| Compound | Case | Theory | Minimum In(molecule)–Mo(surface) distance [Å] | h(In) of the precursor above the uppermost heavy atom of the unperturbed layer [Å] | Bader charge of the adsorbate [e] |
|---|---|---|---|---|---|
| clean Mo(110) | (cyclopentadienyl)indium adsorbed on a full inhibitor layer of aniline (bound by aniline → C6H6N* + ½ H2; 2.6 per nm²), less one molecule per cell,, simulation cell cross-section 1.54 nm² | r²SCAN+rVV10 | 2.73 | 0.0 | -0.79 |